compound & space group & functional & wavelength (dip in reflectance) [nm] & reflectance (dip in reflectance) [%] \\
\hline
monoclinic Ag$_{7}$ZnAl$_{4}$ & C2/m, no. 12 & r²SCAN & 460 & 63 \\
trigonal BiPtSe & P3m1, no. 156 & r²SCAN & 570 & 51 \\